Calculated properties

compound & space group & theory & formation energy per atom [eV/atom] & experimental value \\
\hline
Ba$_{4}$Ga$_{5}$ & P6$_{3}$/mmc, hexagonal & r2SCAN & -0.48 & - \\
TlBr4 & C2/m & r2SCAN+rVV10 & -0.41 & - \\
Y6Si2AsSe3 & C2/m & r2SCAN & -1.70 & - \\
Y2CrO6 & I-42m & r2SCAN & -3.00 & - \\
In$_{5}$Pd$_{3}$Sr$_{2}$ & Cmc2$_{1}$, orthorhombic & r2SCAN & -0.63 & - \\
C10H14B2CdCl4N2O4 & P-1 & r2SCAN+rVV10 & -0.64 & - \\
Au$_{6}$CsRb$_{3}$S$_{5}$ & P31m, trigonal & r2SCAN+rVV10 & -0.71 & - \\
BaLa$_{2}$Se$_{4}$ & Cmcm, orthorhombic & r2SCAN+rVV10 & -2.34 & - \\
Ge$_{2}$Na$_{2}$Se$_{5}$ & Pna2$_{1}$, orthorhombic & r2SCAN+rVV10 & -0.71 & - \\
F$_{6}$ReZn & R$\bar{3}$, rhombohedral & r2SCAN & -2.43 & - \\
CaGaIn$_{6}$ & P4/mmm, tetragonal & r2SCAN & -0.16 & - \\
Sc5TiZn4 & P4/mmm & r2SCAN & -0.30 & - \\
Bi$_{2}$GeY$_{4}$ & I$\bar{4}$2d, tetragonal & r2SCAN+rVV10 & -0.98 & - \\
Li$_{2}$O$_{7}$Se$_{2}$ & Pnma, orthorhombic & r2SCAN & -1.18 & - \\
Ag$_{12}$Al$_{5}$La$_{2}$ & R$\bar{3}$m, rhombohedral & r2SCAN & -0.21 & - \\
K8H3Br4Cl & R-3m & r2SCAN+rVV10 & -1.36 & - \\
K2SnCl6 & P21/c & r2SCAN+rVV10 & -1.79 & K2SnCl6 (Fm-3m): formation enthalpy -1518 kJ/mol (single crystal, 298 K) \\
AgCl$_{6}$NaRu & P$\bar{3}$1c, trigonal & r2SCAN & -1.01 & - \\
Ge$_{2}$HfZr$_{2}$ & P4/mbm, tetragonal & r2SCAN & -0.86 & - \\
Mg2ZnAl & Amm2 & r2SCAN & -0.03 & - \\
AsCrNi$_{5}$ & P4/mmm, tetragonal & r2SCAN & -0.06 & - \\
CeO$_{8}$Sr$_{6}$ & Fm$\bar{3}$m, cubic & r2SCAN & -3.11 & - \\
Ba$_{2}$Bi$_{2}$Ca & Cmc2$_{1}$, orthorhombic & r2SCAN+rVV10 & -1.15 & - \\
Sc$_{3}$Y & P6$_{3}$/mmc, hexagonal & r2SCAN & 0.02 & - \\
CaGaIrY & Amm2, orthorhombic & r2SCAN & -0.67 & - \\
Pd12PtAg3 & P4/mmm & r2SCAN & -0.02 & - \\
In$_{5}$Ni$_{2}$Sc$_{4}$ & P2/m, monoclinic & r2SCAN & -0.54 & - \\
Cu$_{3}$GeNi$_{4}$ & Pmma, orthorhombic & r2SCAN & -0.07 & - \\
Ta$_{4}$TiW$_{5}$ & P4/mmm, tetragonal & r2SCAN & -0.05 & - \\
CaIn$_{2}$Mg$_{2}$Zn$_{2}$ & R$\bar{3}$m, rhombohedral & r2SCAN & -0.25 & - \\
AgBeF$_{5}$Sr & Cmcm, orthorhombic & r2SCAN & -3.16 & - \\
CoMgNi$_{14}$ & Amm2, orthorhombic & r2SCAN & 0.03 & - \\